Crystal	Case	Theory	Remark	Energy of the transition state less that on the clean surface, both relative to the gas [eV]
the reaction HCHO* → HCO* + H* on Mo(110) precovered with 1.7 C6H6 per nm²	1.75 nm² cell	optB88-vdW//rev-vdW-DF2	the same calculation in rev-vdW-DF2 missed its lab check on clean surfaces' barriers; the clean surface's cell may differ in width	-0.03
elementary step Rh(acac)3* → Rh(acac)2* + acac* on Rh(111) with 5.7 CO nm⁻² preadsorbed	1.57 nm² cell, acac: acetylacetonate	rev-vdW-DF2	this method missed its lab check on clean surfaces' barriers; the saddle has no imaginary mode on a rigid slab; DFT didn't follow the whole path; the clean surface's value is doubtful	0.59
reaction Ir(C2H4)2(acac)* → Ir(C2H4)(acac)* + C2H4* on Ir(211) precovered with 7.7 CO per nm²	1.82 nm² cell, acac: acetylacetonate	rev-vdW-DF2	this method missed its lab check on clean surfaces' barriers; DFT didn't follow the whole path; the clean surface's value is doubtful; it binds differently on the clean surface	3.27
reaction Ru(dmbd)(CO)3* + O* → Ru(CO)3* + CH3C(CH2)C(CH3)CH2O* on Ru(10-15) precovered with 5.9 O per nm²	1.69 nm² cell, dmbd: 2,3-dimethylbutadiene	r2SCAN+rVV10//rev-vdW-DF2	the same calculation in rev-vdW-DF2 missed its lab check on clean surfaces' barriers; the layer rearranges into a higher form than its reference, and a lower one may exist; the search may have missed a lower arrangement of the layer; the clean surface was searched harder than the layer; only an estimate, as no saddle converged; it binds differently on the clean surface; the clean surface's cell may differ in width	3.02